DFT results

Formula, System, Theory, Largest chlorine–tungsten–sulfur bond angle [°]
gaseous WCl5(SMe)⁻, "doublet, anion of: pentachloro(methanethiolato)tungsten", ωB97X-D3(BJ), 177